According to r2SCAN+rVV10, La3PtSb [Pnma, orthorhombic] has a principal EFG component Vzz at the Sb site of 4.81 ×10²¹ V/m², a Sb-site field-gradient asymmetry parameter of 0.36, a magnitude of the Sb quadrupole coupling constant of 63.1 MHz and a highest NQR transition frequency for Sb of 18.5 MHz.
At the r2SCAN+rVV10 level, BaCa2LaTe4 [P2/m, monoclinic] shows a N_5d(EF) of Ba in states/(eV·Ba atom) of 0.40, a N_3d(EF) of Ca in states/(eV·Ca atom) of 0.24, a N_5d(EF) of La in states/(eV·La atom) of 1.18, a N_4f(EF) of La in states/(eV·La atom) of 0.16, a N_5s(EF) of Te in states/(eV·Te atom) of 0.002 and a N_5p(EF) of Te in states/(eV·Te atom) of 0.041.
At the r2SCAN+rVV10 level, CsNa2Tl3Cl6 [C2/m, monoclinic] shows a me* along b of 0.78 m_e, a me* (⊥ bc) of 8.6 m_e and an effective mass of electrons along the crystallographic c axis of 15 m_e.
According to r²SCAN, MgTi2Ta [P4/mmm, tetragonal] has an avg. Bader vol. (Mg) of 9.9 Å^3, an avg. Bader vol. (Ti) of 17.0 Å^3 and an avg. Bader vol. (Ta) of 28.9 Å^3.